Simulation summary

## monoclinic Hf4Zr2TiIrSi8 [Pm, #6]
optB88-vdW results
remark: doubtful: it includes the strain energy of another functional's geometry
excess enthalpy over a mechanical mixture of Pm Hf4Ti3IrSi8 and Pm Hf4Zr3IrSi8: 7.825 meV per atom

## tetragonal PbRuO4 [P-421m, #113], (100) facet, 9.5 Å slab
GGA-PBEsol results
electron work function: 5.4 eV